First-principles data

Crystal	Case	Method	Remark	Segregation energy from a substitutional site in bulk Mo (negative if bound) [eV]
Ag in bcc Mo at the Σ = 3 symmetric tilt boundary, GB plane (112), rotation axis [1-10]	most open Mo substitutional site, solute coverage 1/0.73 nm⁻²	DFT (r2SCAN)	this method missed its lab check	-0.30